DFT results

Within PBE, Pr2Co13B4 (P-6m2) is found to have a shear modulus G of 78 GPa and a modulus of elasticity in tension of 206 GPa. Within r2SCAN, LuPtBe (P6<sub>3</sub>/mmc, No. 194) is found to have a shear modulus G of 30 GPa and a modulus of elasticity in tension of 84 GPa. Li<sub>7</sub>PbBi (P3m1, No. 156) (without spin polarization) was studied in r2SCAN, where its shear modulus G equals 22 GPa and its modulus of elasticity in tension equals 51 GPa. Within r2SCAN, HfHg<sub>2</sub> (I4/mmm, No. 139) is found to have a shear modulus G of 31 GPa and a modulus of elasticity in tension of 85 GPa. Within PBE, Be<sub>2</sub>AlCrO<sub>5</sub> (Cc, No. 9) is found to have a shear modulus G of 119 GPa and a modulus of elasticity in tension of 295 GPa. Within r²SCAN+rVV10, Tl<sub>5</sub>Tm<sub>2</sub>Bi<sub>3</sub>Te<sub>10</sub> (Cmcm, No. 63) is found to have a shear modulus G of 18 GPa and a modulus of elasticity in tension of 47 GPa. Within r²SCAN+rVV10, RbCoO<sub>2</sub> (I-42d, No. 122) is found to have a shear modulus G of 31 GPa and a modulus of elasticity in tension of 79 GPa. Rb<sub>2</sub>K<sub>2</sub>AuBi (P-6m2, No. 187) was studied in r²SCAN+rVV10, where its shear modulus G equals 7 GPa and its modulus of elasticity in tension equals 18 GPa. Within r2SCAN, thallium(I) fluoride (TlF) (Fm-3m, No. 225) is found to have a shear modulus G of 10 GPa and a modulus of elasticity in tension of 28 GPa. Within r2SCAN, Tl<sub>2</sub>MnGeTe<sub>4</sub> (I-42m, No. 121) is found to have a shear modulus G of 12 GPa and a modulus of elasticity in tension of 30 GPa. Within r2SCAN, HfZrS2 (P-6m2) (no spin) is found to have a shear modulus G of 97 GPa and a modulus of elasticity in tension of 239 GPa. Within r2SCAN, ScRhSi (Pnma, No. 62) is found to have a shear modulus G of 82 GPa and a modulus of elasticity in tension of 210 GPa. YAu<sub>3</sub> (Pmmn, No. 59) was studied in r2SCAN, where its shear modulus G equals 28 GPa and its modulus of elasticity in tension equals 78 GPa. Within r2SCAN, PdCd (P4/mmm) is found to have a shear modulus G of 46 GPa and a modulus of elasticity in tension of 124 GPa. Within r2SCAN, orthorhombic barium bromide (Pnma, No. 62) is found to have a shear modulus G of 11 GPa and a modulus of elasticity in tension of 28 GPa. Within r2SCAN, ScRh2Al (Fm-3m) is found to have a shear modulus G of 95.8 GPa and a modulus of elasticity in tension of 244 GPa. Within PBE, NbSb2 (C2/m) is found to have a shear modulus G of 69 GPa and a modulus of elasticity in tension of 168 GPa. Within r2SCAN, Na2UF6 (Immm) is found to have a shear modulus G of 25 GPa and a modulus of elasticity in tension of 64 GPa. Within r2SCAN, Th<sub>2</sub>SnN<sub>2</sub>Br (I4/mmm, No. 139) is found to have a shear modulus G of 36 GPa and a modulus of elasticity in tension of 91 GPa. Within r2SCAN, U2O2Te (I4/mmm) is found to have a shear modulus G of 47 GPa and a modulus of elasticity in tension of 116 GPa. Within PBE, Gadox (GOS) is found to have a shear modulus G of 59 GPa and a modulus of elasticity in tension of 151 GPa. Within r²SCAN+rVV10, CsNO2 (P3121) is found to have a shear modulus G of 9 GPa and a modulus of elasticity in tension of 23 GPa. Within r2SCAN, CaCu5-type YFe<sub>5</sub> is found to have a shear modulus G of 60 GPa and a modulus of elasticity in tension of 155 GPa. ErMg<sub>2</sub> Laves phase was studied in PBE, where its shear modulus G equals 24 GPa and its modulus of elasticity in tension equals 60 GPa. Within r2SCAN, LaSnSi (Cmcm, No. 63) is found to have a shear modulus G of 35 GPa and a modulus of elasticity in tension of 90 GPa. Within r2SCAN, KNaCrO<sub>4</sub> (P-1, No. 2) (without spin polarization) is found to have a shear modulus G of 8 GPa and a modulus of elasticity in tension of 22 GPa. Within r2SCAN, W2Pt4Sb (P4/mmm) is found to have a shear modulus G of 85.6 GPa and a modulus of elasticity in tension of 224 GPa. Nb3Mo4N5 (P-6m2) was studied in r2SCAN, where its shear modulus G equals 154.8 GPa and its modulus of elasticity in tension equals 401 GPa. CdPtCl<sub>6</sub> (R-3, No. 148) was studied in r²SCAN+rVV10, where its shear modulus G equals 19 GPa and its modulus of elasticity in tension equals 49 GPa. Within r2SCAN, LaAlSi (P-6m2, No. 187) is found to have a shear modulus G of 56.6 GPa and a modulus of elasticity in tension of 137 GPa. Within PBE, BiO2 (C2/c) is found to have a shear modulus G of 39 GPa and a modulus of elasticity in tension of 99 GPa. Within PBE, PrCoSi<sub>3</sub> (I4mm, No. 107) is found to have a shear modulus G of 69.9 GPa and a modulus of elasticity in tension of 175 GPa.